CuZn5O6 (space group No. 156) by GGA-PBEsol → volume 11.7 Å³ per atom
GeSi3O8 (space group No. 5), biaxially strained by -0.5% in the (001) plane by rigid-ion Morse (force field) → volume 14.3 Å³ per atom
SnSi5C6 (space group No. 156), uniaxial strain ∥ [0001]: +2% by GGA-PBE → volume 11.6 Å³ per atom
Co8Ni4As4P (space group No. 87) by GGA-PBE → volume 11.7 Å³ per atom
GaGe (space group No. 186) by GGA-PBEsol → volume 22.2 Å³ per atom
TiSn3S4Se4 (space group No. 12), biaxially strained by +1% in the (010) plane by LDA → volume 23.5 Å³ per atom
GaAlN2 (space group No. 26) by r²SCAN → volume 10.9 Å³ per atom
cubic SrHfO3 (space group Pm-3m) by MACE-MPA-0 (machine-learned potential) → volume 14.2 Å³ per atom